Computed values

Within r2SCAN+U and HSE06, MnSiF6 (R-3) is found to have a high-frequency dielectric constant of 2.01, an ionic dielectric constant of 3.31, an index of refraction (n) of 1.42, an optical birefringence of 0.006, an optical reflectivity at photon energies below E_g of 0.030 and an electronic polarizability volume of 5.73 Å³ per formula unit.